{"compound": "red ZnP₂", "system": "+3% shear strain between [001] and [100]", "method": "r2SCAN", "mean nearest-neighbour distance [Å]": 2.232, "distance from phosphorus to the closest atom in its first coordination shell [Å]": 2.168, "distance from P to its farthest first-shell neighbor [Å]": 2.405}
{"compound": "Ba₂AlTaO₆", "space_group": "Pmmm", "system": "on the lattice of Pb2AlTaO6", "method": "PBEsol", "mean nearest-neighbour distance [Å]": 2.099, "mean bond length between the Ba site and its 12 nearest neighbours [Å]": 2.784}
{"compound": "RuPb₂", "space_group": "I4/mcm", "system": "on the lattice of RuSn2", "method": "r2SCAN", "mean nearest-neighbour distance [Å]": 2.787, "mean bond length between the Pb site and its 15 nearest neighbours [Å]": 3.228}
{"compound": "TiPt₅", "space_group": "Cmmm", "system": "on the lattice of TiRu5", "method": "r2SCAN", "mean nearest-neighbour distance [Å]": 2.666, "mean bond length between the Pt site and its 12 nearest neighbours [Å]": 2.710}
{"compound": "Hf2W3", "space_group": "R-3m", "system": "on the lattice of Ti2W3", "method": "r2SCAN", "mean nearest-neighbour distance [Å]": 2.712, "mean bond length between the Hf site and its 8 nearest neighbours [Å]": 2.754}
{"compound": "PbTe₃", "space_group": "P4/mmm", "system": "on the lattice of SnTe3", "method": "r2SCAN", "mean nearest-neighbour distance [Å]": 3.166, "mean bond length between the Pb site and its 6 nearest neighbours [Å]": 3.186}
{"compound": "Lu₂CS", "space_group": "P6₃/mmc", "system": "on the lattice of Sc2CS", "method": "PBEsol", "mean nearest-neighbour distance [Å]": 2.399, "mean bond length between the Lu site and its 3 nearest neighbours [Å]": 2.331}
{"compound": "Li₂BeSnS₄", "space_group": "I4̄", "system": "on the lattice of Li2BeSnSe4", "method": "r2SCAN", "mean nearest-neighbour distance [Å]": 2.341, "mean radius of the first coordination shell around the sulfur site [Å]": 2.202}
{"compound": "C15 TiCo₂", "space_group": "Fd3̄m", "system": "+5.4% shear strain between [001] and [110]", "method": "r2SCAN", "mean nearest-neighbour distance [Å]": 2.418, "distance from cobalt to the closest atom in its first coordination shell [Å]": 2.282, "distance from Co to its farthest first-shell neighbor [Å]": 2.370}
{"compound": "Y₃Si₂", "space_group": "P4/mbm", "system": "on the lattice of Sc3Si2", "method": "r2SCAN", "mean nearest-neighbour distance [Å]": 2.622, "mean radius of the first coordination shell around the yttrium site [Å]": 2.855}
{"compound": "ZnTe", "space_group": "F-43m", "system": "+2.4% uniaxial strain along [110], other dimensions held", "method": "r2SCAN", "mean nearest-neighbour distance [Å]": 2.660, "distance from tellurium to the closest atom in its first coordination shell [Å]": 2.660, "distance from Te to its farthest first-shell neighbor [Å]": 2.677}
{"compound": "TiCu₃Al₄", "space_group": "P4/mmm", "system": "on the lattice of TiCu3Zn4", "method": "r2SCAN", "mean nearest-neighbour distance [Å]": 2.576, "mean bond length between the Al site and its 12 nearest neighbours [Å]": 2.665}